First-principles data

Task: estimate the PBE result for Li$_2$VCrO$_4$ (C2/m, No. 12) (-3% strain applied along the [001] axis).
Answer: cell volume per atom 9 Å3/atom

Q: What does LDA give for La$_2$RuBiO$_6$ (Fm$\bar{3}$m, No. 225) (remark: doubtful)?
A: The spin polarization ratio near the Fermi energy is -30.87 %.